compound; space group; case; theory; remark; defect formation energy [eV]
Ga3N2As; P63mc; neutral vacant Ga site (next to 3 N), 48-atom cell, from the pure elements; GAM; -; 1.27
Hg3Zn5S4Se4; Pm; neutral Hg on the Zn site (site 2 of 5), 32-atom cell, from the pure elements; PET-OMAD-S+D3(BJ) (machine-learned potential); -; 1.17
Ca2Pt3Zn; R-3m; neutral H interstitial, 24-atom cell, from the pure elements; r²SCAN; -; 0.13
La2Zn3MnGe4; P-4m2; neutral Mn interstitial, 30-atom cell, from the pure elements; r²SCAN; -; 2.24
Si5Ge2Sn3; Imm2; neutral Ge vacancy (next to 4 Si), 30-atom cell, from the pure elements; HSE06; doubtful: it includes the strain energy of another functional's geometry; 4.13
NbSn2S6; -; neutral S-on-Sn antisite in a sheet, 27-atom cell, from the pure elements; optB88-vdW; doubtful: it includes the strain energy of another functional's geometry; 1.68
Pd4GaAl3; R3; neutral Pd-on-Ga antisite, 32-atom cell, from the pure elements; PET-MAD-S 1.6 (machine-learned potential); -; 0.95
Na2LiTlCl6; R3; neutral vacant Tl site, 40-atom cell, from the pure elements; r2SCAN+D3(BJ)-ATM; doubtful: it includes the strain energy of another functional's geometry; 5.87
GaAl6As6Sb; R3m; neutral Ga on the As site (site 6 of 6), 42-atom cell, from the pure elements; r²SCAN; doubtful; 3.09
Pb7S5Se2; I4/mmm; neutral vacant S site (site 1 of 3), 28-atom cell, from the pure elements; LDA; -; 2.23
Rb2Te5; C2/m; neutral Te vacancy (3-fold site), 28-atom cell, Rb-rich; PET-OMAD-S (machine-learned potential); -; 0.02
Y8ZnTe4Se3; R-3m; neutral vacant Te site (site 1 of 2), 32-atom cell, from the pure elements; HSE06; doubtful: it includes the strain energy of another functional's geometry; 4.16
ordered Mg0.2Zn0.8; C2/m; neutral Zn on the Mg site, 30-atom cell, Zn-rich; r²SCAN; -; 0.28
MgLaZnIn2; I-4m2; neutral vacant Mg site, 25-atom cell, from the pure elements; SOGGA; doubtful: it includes the strain energy of another functional's geometry; 0.59
Zr4Sn2CN; P-3m1; neutral vacant Zr site (next to 3 N), 32-atom cell, from the pure elements; N12; doubtful: it includes the strain energy of another functional's geometry; 3.12
RuCo2PtAl4; R-3m; neutral Al-on-Pt antisite, 32-atom cell, from the pure elements; mBEEF; doubtful: it includes the strain energy of another functional's geometry; 2.97
Zr2Mo3Si4; P21/c; neutral Ar interstitial, 36-atom cell, from the pure elements; r²SCAN; -; 10.36
Zr5Sn3S; P63/mcm; neutral Zr vacancy (17-fold site), 36-atom cell, from the pure elements; r2SCAN+SOC; doubtful: it includes the strain energy of another functional's geometry; 2.39
HfTiSnS6; P3m1; neutral vacant Hf site, 36-atom cell, from the pure elements; PET-OMat-S+D3(BJ) (machine-learned potential); -; 8.60
Ca6RhPt; Amm2; neutral Ca vacancy (site 2 of 4), 24-atom cell, from the pure elements; r2SCAN+SOC; doubtful: it includes the strain energy of another functional's geometry; 1.86
Ca2Zn4In3Ga; P-4m2; neutral Ga on the In site (5-fold site), 30-atom cell, from the pure elements; r2SCAN+D3(BJ)-ATM; doubtful: it includes the strain energy of another functional's geometry; -0.19
CaPt4Si2; P42/mnm; neutral Pt on the Si site, 28-atom cell, from the pure elements; OFR2; doubtful: it includes the strain energy of another functional's geometry; 1.71
CaMnRhP2; I-4m2; neutral O interstitial, 25-atom cell, from the pure elements; r²SCAN; -; -1.58
In6GaSb7; P1; neutral Sb-on-In antisite (site 5 of 6), 28-atom cell, from the pure elements; TM; doubtful: it includes the strain energy of another functional's geometry; 1.36
BaTiO3; C2/m; neutral H interstitial, 30-atom cell, from the pure elements; r2SCAN+rVV10; doubtful: it includes the strain energy of another functional's geometry; 0.80
ZrAuIn; P63/mmc; neutral Zr on the Au site, 36-atom cell, from the pure elements; PBEsol; -; 1.70
Ba2Pt4NiGe3; P-4m2; neutral vacant Ge site (4-fold site), 30-atom cell, from the pure elements; vdW-DF3-opt2; doubtful: it includes the strain energy of another functional's geometry; 1.71
sodium strontium orthoborate; P21/c; neutral vacant Sr site, 48-atom cell, from the pure elements; r²SCAN; -; 8.99
Ti8Al4C3N; P2/m; neutral N interstitial, 32-atom cell, from the pure elements; PET-OMat-S (machine-learned potential); -; -1.10
CoAl5; I4/mcm; neutral Al on the Co site, 24-atom cell, Co-rich; SCAN; doubtful: it includes the strain energy of another functional's geometry; 3.32
In5NP4; Cm; neutral In interstitial, 30-atom cell, from the pure elements; LDA; doubtful: it includes the strain energy of another functional's geometry; 0.35
CsRb2BiF6; R3; neutral vacant F site (site 2 of 2), 40-atom cell, from the pure elements; PBEsol; -; 5.15